Simulation summary

At the r²SCAN+rVV10 level, MgSO4 (space group Cmcm) shows a ΔEf of -2.18 eV atom⁻¹. In experiments on it, the formation enthalpy is -1284.9 kJ/mol (298 K).
According to r²SCAN+rVV10, Bi3GeS6 (space group Cmc2_1) has a ΔEf of -0.33 eV atom⁻¹.
At the DFT-r2SCAN level, intermetallic TiW (space group Cmmm) shows a ΔEf of 0.01 eV atom⁻¹.
According to DFT-r2SCAN, the strontium manganese hafnium oxide Sr24MnHf3O32 (space group Pm-3m) has a ΔEf of -3.08 eV atom⁻¹.
According to r²SCAN+rVV10, the strontium lead selenide SrPb31Se32 (space group Pm-3m) (spin-restricted) has a ΔEf of -0.72 eV atom⁻¹.
According to DFT-r2SCAN, Sr2Au3Ga (space group Cm) (no spin) has a ΔEf of -0.75 eV atom⁻¹.
According to r²SCAN+rVV10, the copper indium iodide CuInI4 (space group I-4) has a ΔEf of -0.47 eV atom⁻¹.
At the r²SCAN+rVV10 level, intermetallic CaGa5 (space group P6/mmm) shows a ΔEf of -0.18 eV atom⁻¹.
At the DFT-r2SCAN level, Ga2SiSe (space group I-42d) shows a ΔEf of -0.31 eV atom⁻¹.
At the DFT-r2SCAN level, the vanadium sulfide V5S4 (space group I4/m) shows a ΔEf of -1.08 eV atom⁻¹.
According to DFT-r2SCAN, BaYPd8B2 (space group P6/mmm) has a ΔEf of -0.58 eV atom⁻¹.
According to DFT-r2SCAN, CuIn3P2Te2 (space group P-4m2) has a ΔEf of -0.36 eV atom⁻¹.